orthorhombic CrRu₃B₈ (Pmm2, No. 25), spin-orbit: if heavy; anisotropic Eliashberg theory in r2SCAN; anisotropic Eliashberg Tc with the r2SCAN functional (incl. SOC correction, if any): 0.0 K
tetragonal PbMoO₄(301) surface (I4₁/amd, No. 141); r2SCAN meta-GGA; specific surface energy: 0.27 J m⁻²
monoclinic SnSbSe₂F (C2/m, No. 12); HSE06+D3; net magnetization: 0.00 Bohr magnetons per atom
SrPb4Se5 (I4/m); r2SCAN+rVV10; volume per atom: 29.3 Å³/atom